| Crystal | Space group | System | Method | Remark | Isotropic ²⁷Al hyperfine coupling a [MHz] | Axial ²⁷Al hyperfine coupling b (A∥ = a + 2b) [MHz] |
|---|---|---|---|---|---|---|
| wurtzite AlN | P63mc | Sc on Al's site next to Ti on Al's site, charge 0, spin 1/2, about Cs symmetry, nucleus: Al with 4 N at 1.87 to 1.89 Å, 3.23 Å from the atom with the most spin, mean of 2 alike | r2SCAN on HSE06 geometries | the isotropic part lacks core polarization | 3.63 | 0.53 |